According to HSE06 on r2SCAN+rVV10 geometries, Al0.67Sc0.33N in the flat-layer P6_3/mmc-type hexagonal structure (planarity imposed), with Zn on 4.17% and Ti on 4.17% of cation sites (stress-free, Al28Sc16Ti2Zn2N48 SQS supercell, one configuration) (remark: this method missed its lab check) has a theoretical E_gap (counting any defect levels) of 2.27 eV.
At the r2SCAN with HSE06 band edges level, the Ru_i defect in monoclinic HfO2 (remark: a lower state may be missing; less sure for a partly filled d or f shell; a charge may not be stable; an unsure finite-size correction; the carriers may be the host's own; the host's gap may be too narrow) shows a (5+/4+) thermodynamic transition level above the valence band edge of 0.01 eV and a (5+/4+) thermodynamic transition level below the conduction band edge of 5.67 eV.
According to rev-vdW-DF2, Ta in place of one Ru atom 4.6 Å below the Ru(10-10) surface (remark: this method missed its lab check on pure metals) has an E_sub (Ta replacing Ru, solid Ta and Ru as references) of -0.75 eV.
At the r2SCAN ΔSCF on r2SCAN+rVV10 geometries level, a surface O atom (bonded to Si, and to Mo of the adsorbate; 0.3 Å below the adsorbate-free surface's top heavy atom) beside the adsorbed product of the step O-MoCl4* + AlMe3 → O-MoMeCl3* + AlMe2Cl (earlier: MoCl5 binds at O-H and loses Cl as HCl) on hydroxylated α-cristobalite SiO2(101) (single silanols, 4.9 OH/nm²) (0.61 nm⁻² coverage) (remark: its lab check passed, but had no case like this; the product may have lower forms) shows an O 1s core-electron binding energy (CEBE) from the adsorbate-free substrate's vacuum level on a scale anchored to one measured line of 538.40 eV, a XPS chemical shift of O 1s from the substrate component of 0.42 eV, an initial-state term of ΔE_B(O 1s) relative to the substrate line of 1.64 eV and a relaxation contribution to the O 1s chemical shift with respect to the substrate peak of -1.22 eV.
At the scalar-relativistic r2SCAN level, a free pair of neutral oxygen and lutetium atoms (lowest state found, V(r)/(Z_1Z_2e²/4πε_0r)) (remark: not checked against measurements) shows a screening function at r = 1.1 Å of 0.00306, a screening function at r = 1.2 Å of 0.00157, a screening function at r = 1.3 Å of 0.000478, a screening function at r = 1.4 Å of -0.000316 and a screening function at r = 1.5 Å of -0.000876.
At the RPBE//r2SCAN+rVV10 level, the reaction GeH4(g) + H* → GeH3* + H2(g) (exchange with a surface group; the two bonds swap partners) at a surface Si atom on H-terminated Si(001)-(2×1) under −3.0% in-plane strain (A = 2.22 nm² per surface cell) (remark: not checked against measurements) shows an E_ads before reaction (negative = bound) of 0.17 eV, a ΔE_rxn from the separated reactants to the separated products of -0.05 eV, an energy of the adsorbed products relative to the separated reactants, before desorption of -0.02 eV and a desorption energy of the gaseous product of -0.03 eV.
At the r2SCAN+rVV10//rev-vdW-DF2 level, the reaction Ir(CH2CHCHCH2)Cp(g) + 121/12 O2(g) → Ir(s) + 9 CO2(g) + 10/3 H2(g) + 13/6 H2O(g) (remark: this method missed its lab check, putting depositions too far uphill) shows a reaction energy without zero-point or thermal corrections of -41.82 eV, a ΔG at 200 °C with each gas at 1 bar of -43.86 eV, a ΔG at 300 °C with each gas at 1 bar of -44.22 eV and a ΔG at 400 °C with each gas at 1 bar of -44.61 eV.
At the rev-vdW-DF2 level, cyclo[C(CH2CH3)(SiI)CHCHCHCH]* decomposition to adsorbed ethylcyclopentadienyl and SiI* over Si-terminated CoSi2(111) (remark: this method missed its lab check) shows an energy barrier for the surface reaction from the adsorbed initial state of 0.86 eV.
According to ωB97M-V/C-PCM//B3LYP-D4, the aqueous cleavage of the In-O bond of [In(OH)3-OSi(OH)3]⁻ (a cluster model of a silicate of In) by OH⁻ (3 further explicit waters, etchant at 1 mol/L, hydrolysis) (remark: this method missed its lab check; continuum solvation is poor at so high a charge; the metal has fewer neighbors than in many solids, so may react far more easily than its film; the metal may hold too few waters; ωB97M-V's barriers on metals are below measured ones; forms with a further bridge, which can be much lower, were left out) has an overall free-energy barrier ΔG‡ (25 °C, largest climb from the reactants or any earlier minimum) of 35.6 kJ mol⁻¹ and a common logarithm of the transition-state theory (TST) rate per bond per second in 1 molar etchant at 25 °C of 6.6.
According to r2SCAN+rVV10//rev-vdW-DF2, the (112) surface of Pt2Si [I4/mmm] (axes: 4.0 × 4.0 × 6.0 Å) (remark: not checked against measurements) has a specific surface energy of 1.83 J m-2.
According to r2SCAN ΔSCF on HSE06 geometries, an O atom (bonded to 2 Si at 1.62 to 1.69 Å and 1 Hf at 2.40 Å; 2.5 Å from the defect's centre; 0.8 Å into the amorphous SiO2 from the interface) at an O vacancy with added F (charge +1; 0.1 Å into the amorphous HfO2 from the interface) in a stack of amorphous HfO2 on amorphous SiO2 (remark: atoms' shifts narrowly missed their lab check; one small model of the interface) has an O 1s core-level shift (CLS) referenced to the same atom in the defect-free cell of 0.73 eV.
According to ωB97M-V//ωB97X-D3(BJ), the gas-phase electron-impact dissociative ionization FeOBr + e⁻ → Br⁺ + FeO + 2e⁻ (remark: not checked against measurements) has a minimum energy thermochemically required for the reaction at 0 K of 15.01 eV.